Computed values

harmonic transition-state theory on RPBE//rev-vdW-DF2 predicts that the surface reaction Mo(CH2CHCHCH2)3_ads → Mo(CH2CHCHCH2)2(CH2CHCCH2)_ads + H_ads on Mo(110) with 9.1 × 10¹⁴ cm⁻² of preadsorbed CO (slab area 1.75 × 10⁻¹⁴ cm² per cell) (remark: any barrier to entering the layer is left out; may be too fast, as any rise to the separated fragments isn't counted) has a log10 of the reactive sticking coefficient at 300 °C, neglecting site blocking by the layer of -34.7. harmonic transition-state theory on rev-vdW-DF2 gives H2O2(a) → OOH(a) + H(a) on the Rh(111) surface with a preadsorbed chlorine density of 6.0 atoms/nm² (slab area 1.01 × 10⁻¹⁴ cm² per cell) (remark: this method missed its lab check on clean surfaces' barriers; any barrier to entering the layer is left out) a log10 of the reactive sticking coefficient at 300 °C, neglecting site blocking by the layer of -2.7. harmonic transition-state theory on r2SCAN+rVV10//rev-vdW-DF2 predicts that the reaction Ru(MeCp)2* → Ru(cyclo[C(CH2)CHCHCHCH])(MeCp)* + H* on Ru(0001) precovered with 10.1 H per nm² (1.59 nm² cell) (remark: the same calculation in rev-vdW-DF2 missed its lab check on clean surfaces' barriers; the search may have missed a lower arrangement of the layer; any barrier to entering the layer is left out; may be too fast, as any rise to the separated fragments isn't counted) has a log10 of the reactive sticking coefficient at 300 °C, neglecting site blocking by the layer of 0.0. harmonic transition-state theory on optB88-vdW//rev-vdW-DF2 gives the reaction H2O* → OH* + H* on Ir(111) precovered with 1.9 (MeCp) per nm² (1.61 nm² cell) (remark: the same calculation in rev-vdW-DF2 missed its lab check on clean surfaces' barriers; any barrier to entering the layer is left out) a log10 of the reactive sticking coefficient at 300 °C, neglecting site blocking by the layer of -4.6. harmonic transition-state theory on rev-vdW-DF2 gives MoBr4* dissociation to MoBr3* + Br* over Br-precovered (6.5 nm⁻²), Si-terminated tetragonal MoSi2(112) (slab area 1.24 × 10⁻¹⁴ cm² per cell) (remark: this method missed its lab check on clean surfaces' barriers; the layer has a lower arrangement that the search missed; the saddle has no imaginary mode on a rigid slab; the surface itself rearranges; the layer rearranges into a higher form than its reference, and a lower one may exist; getting through the layer probably has a higher barrier; may be too fast, as any rise to the separated fragments isn't counted) a log10 of the reactive sticking coefficient at 300 °C, neglecting site blocking by the layer of -16.0. harmonic transition-state theory on rev-vdW-DF2 gives the reaction Si2H6* → 2 SiH3* on Si-terminated C54-TiSi2(111) precovered with 15.4 F per nm² (1.36 nm² cell) (remark: this method missed its lab check on clean surfaces' barriers; the layer has a lower arrangement that the search missed; the surface itself rearranges; counts from the reactant's rearranged layer; the top may be too high, as its layer is in a higher form than the reactant's; may include a further rebuilding of the surface; only an estimate, as no saddle converged) a log10 of the reactive sticking coefficient at 300 °C, neglecting site blocking by the layer of -26.2. harmonic transition-state theory on RPBE//rev-vdW-DF2 gives the dissociation of adsorbed Si2H6 into adsorbed SiH3SiH2 and H on the F-covered, Si-terminated TaSi2(10-12) surface (15.7 F nm⁻²) (slab area 1.53 × 10⁻¹⁴ cm² per cell) (remark: the layer has a lower arrangement that the search missed; the surface itself rearranges; counts from the reactant's rearranged layer; the search may have missed a lower arrangement of the layer; may include a further rebuilding of the surface) a log10 of the reactive sticking coefficient at 300 °C, neglecting site blocking by the layer of -14.6. harmonic transition-state theory on RPBE//rev-vdW-DF2 predicts that the reaction Ru(C6H6)(chd)* → Ru(C6H6)* + chd* on Al-terminated RuAl(100) precovered with 4.3 C2H5 per nm² (1.61 nm² cell, chd: 1,3-cyclohexadiene) (remark: only an estimate, as no saddle converged; may be too fast, as any rise to the separated fragments isn't counted) has a log10 of the reactive sticking coefficient at 300 °C, neglecting site blocking by the layer of -77.9. harmonic transition-state theory on RPBE//rev-vdW-DF2 gives Al(CH3)2Cl* → Al(CH3)2* + Cl* on Al-precovered Al/Sc-terminated Al3Sc(111) (16.4 Al/nm²) (slab area 1.16 × 10⁻¹⁴ cm² per cell) (remark: the surface itself rearranges; may be too fast, as any rise to the separated fragments isn't counted) a log10 of the fraction of gas-phase collisions with the surface that lead to reaction at 300 °C of -2.1. harmonic transition-state theory on RPBE//rev-vdW-DF2 gives the reaction Si2Cl6* → 2 SiCl3* on Co/Si-terminated CoSi(100) precovered with 1.3 iPr-amd per nm² (1.56 nm² cell, iPr-amd: N,N'-diisopropylacetamidinate) (remark: only an estimate, as no saddle converged; may be too fast, as any rise to the separated fragments isn't counted) a log10 of the reactive sticking coefficient at 300 °C, neglecting site blocking by the layer of -28.4. harmonic transition-state theory on r2SCAN+rVV10//rev-vdW-DF2 predicts that the reaction EtCpH* → (EtCp)* + H* on Ni/Si-terminated NiSi(111) precovered with 1.9 (EtCp) per nm² (1.54 nm² cell, EtCpH: 1-ethylcyclopentadiene) (remark: the same calculation in rev-vdW-DF2 missed its lab check on clean surfaces' barriers; any barrier to entering the layer is left out) has a log10 of the reactive sticking coefficient at 300 °C, neglecting site blocking by the layer of 0.0. harmonic transition-state theory on rev-vdW-DF2 gives the reaction SiH3Cl* → SiH2Cl* + H* on Si-terminated NbSi2(10-12) precovered with 9.1 Cl per nm² (1.53 nm² cell) (remark: this method missed its lab check on clean surfaces' barriers; the layer has a lower arrangement that the search missed; the surface itself rearranges; counts from the reactant's rearranged layer; the top may be too high, as its layer is in a higher form than the reactant's; the search may have missed a lower arrangement of the layer; may include a further rebuilding of the surface; the barrier may be far too high, as the top wasn't joined to the reactant; no saddle, as the path falls straight to the products) a log10 of the reactive sticking coefficient at 300 °C, neglecting site blocking by the layer of -7.7. harmonic transition-state theory on optB88-vdW//rev-vdW-DF2 predicts that SiH2I2* ⟶ SiH2I* + I* on a 10.1 nm⁻² F-precovered, Si-terminated RhSi(011) surface (MnP type, b < a < c) (slab area 1.58 × 10⁻¹⁴ cm² per cell) (remark: the same calculation in rev-vdW-DF2 missed its lab check on clean surfaces' barriers; the layer has a lower arrangement that the search missed; the barrier may be too high, as the path starts above the reactants' lowest state; the surface itself rearranges; counts from the reactant's rearranged layer; the top may be too high, as its layer is in a higher form than the reactant's; may include a further rebuilding of the surface) has a log10 of the reactive sticking coefficient at 300 °C, neglecting site blocking by the layer of -21.4.